orthorhombic BaSrZrMnO6 (Pmmm, No. 47) by GGA-PBEsol (remark: not the ground state; doubtful: it includes the strain energy of another functional's geometry) → enthalpy of mixing ΔH_mix from the P4/mmm end members Sr2ZrMnO6 and Ba2ZrMnO6 3.298 meV/atom